At the r2SCAN meta-GGA level, Ga₃Mg₉Sr in C2/m shows an interband ε2 (3 eV) of 7.6 and an interband ε2 (5 eV) of 1.8.
At the r²SCAN+U level, NiAsO₄ in I4₁md shows a magnetisation of 0.21 T.